Simulation summary

An O atom (bonded to 2 Ga and 1 Zn; 3.75 Å from the defect) at interstitial H (charge +1; as a hydroxyl; nearest metals Ga at 2.4 Å, Zn at 2.6 Å, Ga at 2.6 Å, Ga at 3.1 Å and Zn at 3.1 Å) in amorphous InGaZnO4 (a-InGaZnO4) was studied in r²SCAN (remark: such values missed their lab check; a learned potential made the glass; the sign means little, as η is near 1), where its quadrupole coupling C_Q of ¹⁷O equals -3.77 MHz and its field-gradient asymmetry η equals 1.
An O atom (bonded to 4 In; 2.89 Å from the defect) at an O vacancy holding one H (charge +1; as H on metal; the missing O was bonded to 3 In; nearest metals In at 2.2 Å, In at 2.2 Å, In at 2.3 Å, In at 3.8 Å and In at 3.8 Å) in amorphous In2O3 was studied in LAK on r2SCAN geometries (remark: such values missed their lab check; a learned potential made the glass), where its quadrupole coupling C_Q of ¹⁷O equals 1.56 MHz.
An O atom (bonded to 2 In and 1 Ga; 3.53 Å from the defect) at interstitial H (charge +1; as a hydroxyl; nearest metals Ga at 2.7 Å, In at 2.8 Å, In at 2.8 Å, In at 2.8 Å and Zn at 2.9 Å) in amorphous In-Ga-Zn oxide (In:Ga:Zn = 3:1:2) was studied in LAK on r2SCAN geometries (remark: such values missed their lab check; a learned potential made the glass; includes a lasting rearrangement of the glass), where its quadrupole coupling C_Q of ¹⁷O equals 3.81 MHz.